Computed values

Br-substituted bixbyite Y2O3(111) (initially bare, 0.5 O nm⁻² replaced, 2 Br for each), reaction O(surface) + 2 HBr(g) → 2 Br(surface) + H2O(g), 1.94 nm² cell; (RPA+rSE)@PBEsol//r2SCAN+rVV10 (remark: not checked against measurements; rSE may overbind here); ΔEr averaged over coverage from 0 to this value: -3.78 eV
initially bare Rh(111), after adsorbing 12.1 F per nm², reaction HF(g) → F(surface) + 1/2 H2(g), 0.75 nm² cell; rev-vdW-DF2//r2SCAN+rVV10 (remark: r2SCAN+rVV10 missed its lab check; a rebuilt layer, which a real surface needn't reach; r2SCAN+rVV10's magnetism here may be an artefact); ΔEr averaged over coverage from 0 to this value: 0.40 eV
Si(111)-(2×2) with adatoms and rest atoms and 3.9 HCl nm⁻² adsorbed on the initially clean surface, reaction HCl(g) → HCl(surface, split or whole), 1.53 nm² cell; RPBE//r2SCAN+rVV10 (remark: r2SCAN+rVV10 missed its lab check on metals; a rebuilt layer, which a real surface needn't reach); ΔEr averaged over coverage from 0 to this value: -2.10 eV; mean energy of reaction for raising the coverage from 2.0 per nm² to this value: -1.74 eV
Cl-covered InP(110) at a coverage of 10.9 Cl atoms/nm², starting from the clean surface, reaction HCl(g) → Cl(surface) + 1/2 H2(g), 1.47 nm² cell; rev-vdW-DF2//r2SCAN+rVV10 (remark: r2SCAN+rVV10 missed its lab check on metals; a rebuilt layer, which a real surface needn't reach); ΔEr averaged over coverage from 0 to this value: -0.75 eV
4H-SiC(000-1):H (one H per top C atom) following adsorption of 2.0 O per square nanometre, reaction H2O(g) → O(surface) + H2(g), 0.98 nm² cell; rev-vdW-DF2//r2SCAN+rVV10 (remark: r2SCAN+rVV10 missed its lab check on metals; a rebuilt layer, which a real surface needn't reach; on the hexagonally stacked one of this polytype's two terraces); ΔEr averaged over coverage from 0 to this value: 0.31 eV
rearranged form of bare β-Si3N4(0001), after adsorbing 4.0 Cl per nm², reaction HCl(g) → Cl(surface) + 1/2 H2(g), 1.50 nm² cell; HSE06//r2SCAN+rVV10 (remark: not checked against measurements; a rebuilt layer, which a real surface needn't reach; its edge-sharing tetrahedra may be unusually reactive); ΔEr averaged over coverage from 0 to this value: -1.27 eV
hydroxylated m-ZrO2(001) (7.5 bridging OH nm⁻²) after exchange of 3.7 OH nm⁻² for F, reaction OH(surface) + 1/2 F2(g) → F(surface) + 1/2 O2(g) + 1/2 H2(g), 1.07 nm² cell; r2SCAN+rVV10 (remark: not checked against measurements); ΔEr averaged over coverage from 0 to this value: -0.81 eV
H-terminated Ge(111) (one H per top Ge atom) with 2.4 H per nm² replaced by Br, reaction H(surface) + HBr(g) → Br(surface) + H2(g), 1.25 nm² cell; r2SCAN+rVV10 (remark: this method missed its lab check on metals); ΔEr averaged over coverage from 0 to this value: -0.92 eV; mean energy of reaction for raising the coverage from 0.8 per nm² to this value: -0.92 eV
Cl adsorbed on clean diamond C(100)-2×1 with unbuckled dimers, 11.9 atoms/nm², reaction 1/2 Cl2(g) → Cl(surface), 1.01 nm² cell; RPBE//r2SCAN+rVV10 (remark: r2SCAN+rVV10 missed its lab check on metals; r2SCAN+rVV10's magnetism here may be an artefact); ΔEr averaged over coverage from 0 to this value: -0.71 eV; mean energy of reaction for raising the coverage from 7.9 per nm² to this value: 0.91 eV
Cl-covered GaAs(110) at a coverage of 11.8 Cl atoms/nm², starting from the clean surface, reaction HCl(g) → Cl(surface) + 1/2 H2(g), 1.35 nm² cell; RPBE//r2SCAN+rVV10 (remark: r2SCAN+rVV10 missed its lab check on metals; a rebuilt layer, which a real surface needn't reach); ΔEr averaged over coverage from 0 to this value: -0.38 eV
F-covered HfN(100) at a coverage of 29.4 F atoms/nm², starting from the clean surface, reaction F(g) → F(surface), 0.81 nm² cell; RPBE//r2SCAN+rVV10 (remark: not checked against measurements; a rebuilt layer, which a real surface needn't reach; the slab may be too thin); ΔEr averaged over coverage from 0 to this value: -4.80 eV
initially bare MgO(100) after substitution of 5.7 O per nm², each by 2 Cl, reaction O(surface) + Cl2(g) → 2 Cl(surface) + 1/2 O2(g), 1.41 nm² cell; rev-vdW-DF2//r2SCAN+rVV10 (remark: not checked against measurements; a rebuilt layer, which a real surface needn't reach); ΔEr averaged over coverage from 0 to this value: -0.28 eV